{"formula": "LaCuAl3", "sg": "I4mm, no. 107", "case": "lattice parameters set to LaAuAl3 values", "xc": "BLYP", "density of states within about 0.2 eV of the Fermi energy [states/eV per atom]": 0.334}
{"formula": "Ba2Cu3S5", "sg": "Cmmm", "xc": "optB88-vdW", "density of states within about 0.2 eV of the Fermi energy [states/eV per atom]": 0.344}
{"formula": "Au5SiSb", "sg": "P4/mmm, no. 123", "xc": "HSE06 hybrid DFT", "density of states within about 0.2 eV of the Fermi energy [states/eV per atom]": 0.225}
{"formula": "Co3NiMn4", "sg": "Im-3m, no. 229", "xc": "PBEsol+SOC", "density of states within about 0.2 eV of the Fermi energy [states/eV per atom]": 0.803, "maximum local spin moment [μ_B]": 3.041, "magnitude of the largest atomic orbital magnetic moment [μ_B]": 0.048}
{"formula": "TaZrWMo", "sg": "P4mm, no. 99", "xc": "r2SCAN meta-GGA", "density of states within about 0.2 eV of the Fermi energy [states/eV per atom]": 1.169, "Fermi-surface average of v_F [10⁵ m/s]": 4.820, "ħω_p (directional average) [eV]": 7.363, "ħω_p,ab [eV]": 7.504, "ħω_p,c [eV]": 7.074, "⟨ρλ⟩ (orientational average) [10⁻¹⁶ Ω m²]": 5.457}
{"formula": "PdCo3GeSi3", "sg": "R3, no. 146", "xc": "HSE06 hybrid DFT", "density of states within about 0.2 eV of the Fermi energy [states/eV per atom]": 0.300}
{"formula": "LaNiGe", "sg": "P4/nmm, no. 129", "case": "lattice parameters set to LaRuGe values", "xc": "GGA-PBEsol", "density of states within about 0.2 eV of the Fermi energy [states/eV per atom]": 0.806, "ħω_p (directional average) [eV]": 2.859, "ħω_p,ab [eV]": 3.115, "ħω_p,c [eV]": 2.261, "⟨ρλ⟩ (orientational average) [10⁻¹⁶ Ω m²]": 19.13, "ρ_0λ within the basal plane [10⁻¹⁶ Ω m²]": 16.27}
{"formula": "HfIr3", "sg": "Pm-3m, no. 221", "case": "under 2 GPa", "xc": "r2SCAN meta-GGA", "density of states within about 0.2 eV of the Fermi energy [states/eV per atom]": 0.655, "Fermi-surface average of v_F [10⁵ m/s]": 5.118}
{"formula": "ordered SnS0.5Se0.5Te", "sg": "P3m1, no. 156", "case": "under biaxial strain of +1% in the (0001) plane", "xc": "LDA (VWN)", "density of states within about 0.2 eV of the Fermi energy [states/eV per atom]": 0.337}
{"formula": "BaMgZn2", "sg": "Amm2", "xc": "r²SCAN+SOC", "density of states within about 0.2 eV of the Fermi energy [states/eV per atom]": 0.612, "Fermi-surface average of v_F [10⁵ m/s]": 5.097}
{"formula": "ErPtP", "sg": "F-43m, no. 216", "xc": "PBEsol+SOC", "density of states within about 0.2 eV of the Fermi energy [states/eV per atom]": 2.228, "maximum local spin moment [μ_B]": 2.543, "magnitude of the largest atomic orbital magnetic moment [μ_B]": 3.289}
{"formula": "ordered Sn1.5Si1.5Pb", "sg": "P3m1, no. 156", "case": "lattice parameters set to Sn3Ge2Si3 values", "xc": "GGA-PBEsol", "density of states within about 0.2 eV of the Fermi energy [states/eV per atom]": 0.144}
{"formula": "ZnPd2In", "sg": "Fm-3m, no. 225", "xc": "r²SCAN-L", "density of states within about 0.2 eV of the Fermi energy [states/eV per atom]": 0.370, "Fermi-surface average of v_F [10⁵ m/s]": 9.734}
{"formula": "NbPd", "sg": "P4/nmm, no. 129", "xc": "PBEsol+SOC", "density of states within about 0.2 eV of the Fermi energy [states/eV per atom]": 0.778, "Fermi-surface average of v_F [10⁵ m/s]": 3.658}
{"formula": "VAl", "sg": "Cmmm, no. 65", "xc": "N12-SX", "density of states within about 0.2 eV of the Fermi energy [states/eV per atom]": 0.345, "Fermi-surface average of v_F [10⁵ m/s]": 5.424}
{"formula": "D022-Mn3Ga", "sg": "I4/mmm", "case": "-1% uniaxial strain along [001]", "xc": "DFT-LDA", "density of states within about 0.2 eV of the Fermi energy [states/eV per atom]": 0.747, "Fermi-surface average of v_F [10⁵ m/s]": 2.861, "near-E_F spin polarization [%]": -61.10, "maximum local spin moment [μ_B]": 3.439, "observed": "unstrained Mn3Ga (D0_22, I4/mmm): ordered moment 3.29 μB (for Mn, 2b site, total magnitude, tilted 21 deg from c-axis, neutron diffraction)"}